Simulation summary

* BaAcAg4 [P6/mmm]: r2SCAN meta-GGA permittivity at 633 nm (ε1) -10, permittivity at 633 nm (ε2) 11
* LaYCo4P4 [P4/mmm]: r2SCAN meta-GGA permittivity at 633 nm (ε1) 2.4, permittivity at 633 nm (ε2) 14